First-principles data

Within r²SCAN on r²SCAN+rVV10 geometries, a surface Ru atom (bonded to 9 Ru, and to 2 C of the adsorbate; 0.1 Å above the adsorbate-free surface's top heavy atom) beside intact adsorbed CoCp2 on Ru(0001) (clean surface) (surface coverage 0.99 nm⁻²) (remark: may be in another magnetic state) is found to have a Bader charge on Ru in the ground state of 0.02 e and a final-state partial charge on Ru from Bader analysis, including the charge of the core hole of -0.24 e.
Within PW6B95-D3(BJ)//ωB97X-D3(BJ), the reactant complex of the gas-phase addition Mo((CH3)3CN)2Cl2 + NH3 → Mo((CH3)3CNH)((CH3)3CN)(NH2)Cl2 (singlet) (remark: not checked against measurements) is found to have an enthalpy change from the free reactants at 298 K of -62.9 kJ/mol.
chd* → cyclo[CH2CHCHCHCHCH]* + H* on Rh(111) at an Cl precoverage of 6.0 nm⁻² (1.01 nm² cell, chd: 1,3-cyclohexadiene) was studied in harmonic transition-state theory on optB88-vdW//rev-vdW-DF2 (remark: the same calculation in rev-vdW-DF2 missed its lab check on clean surfaces' barriers; the layer rearranges into a higher form than its reference, and a lower one may exist; may be too fast, as any rise to the separated fragments isn't counted), where its log10 k_fwd (s⁻¹) at 200 °C equals 10.5, its log10 k_fwd (s⁻¹) at 300 °C equals 10.9 and its log10 k_fwd (s⁻¹) at 400 °C equals 11.2.
the gas-phase dissociative ionization e⁻ + BCl2(SMe) → BCl2 + SMe⁺ (rearranged) + 2 e⁻ was studied in r²SCAN-D4//ωB97X-D3(BJ) (remark: not checked against measurements), where its thermodynamic threshold (T = 0 K) equals 12.21 eV.
Within RPBE ΔSCF on r²SCAN+rVV10 geometries, a C atom (in CH3; bonded to 3 H, and to 3 W of the surface) of reacted SiMe3(NHSiMe3) (split into C5H16NSi2 (on W) and CH3 (on W)) on bare W(110) (coverage 0.88 per nm²) (remark: not checked against measurements; other products may be lower) is found to have a core-level C 1s binding-energy shift (relative to C bonded to 3 H and Si in gaseous SiMe3(NHSiMe3), after adding the adsorbate-free surface's work function) of -0.41 eV.
The oxygen–silicon complex (OP–SiIn) in ZB indium monophosphide (charge 0, atom: P with 1 Si at 2.28 Å and 3 In at 2.58 to 2.62 Å, 2.3 Å from the defect) was studied in DFT-r2SCAN, where its ground-state Bader charge of P equals -1.06 e and its Bader charge difference Δq of P (defective minus pristine crystal) equals -0.24 e.
S(i) migration in cobalt monosilicide (P213) was studied in RPBE on rescaled r²SCAN geometries (remark: not checked against measurements; the small cell strains the interstitial, raising its energy; the small cell strains the saddle, raising its energy), where its 3D migration energy barrier Em without zero-point correction equals 0.37 eV and its migration energy Em for three-dimensional diffusion including r2SCAN ZPE equals 0.35 eV.
The band of the rock of CH3 bonded to C (mixed with the rock of CH2 bonded to C and N; the 4th highest in wavenumber of 7 such; 3 modes per cell) at the reacting site after the step O-H* + Hf(NEt2)4 → O-Hf(NEt2)3* + HNEt2 on hydroxylated α-cristobalite SiO2(101) (single silanols, 4.9 OH/nm²) (1.6 nm² surface cell) was studied in r²SCAN+rVV10 (remark: such values missed their lab check in r2SCAN+rVV10; the product may have lower forms), where its intensity-weighted mean harmonic frequency equals 782 cm^-1 and its vibrational wavenumber in the harmonic approximation with hydrogen exchanged for deuterium equals 583 cm^-1.